Calculated properties

Within GGA-PBEsol, the band of the Si-O stretch of OH bonded to Si (mixed with the motion of the slab's own bonds; the lower in wavenumber of 2 such; 2 modes per cell) at the reacting site after the step O-H* + Si(nPr)(OMe)3 → O-Si(nPr)(OMe)2* + MeOH on α-cristobalite SiO2(101) with a single-silanol density of 4.9 nm⁻² (simulation cell of 1.6 nm²) (remark: not checked against measurements; the product may have lower forms) is found to have an infrared intensity (per cell, field normal to the surface) of 69 km/mol.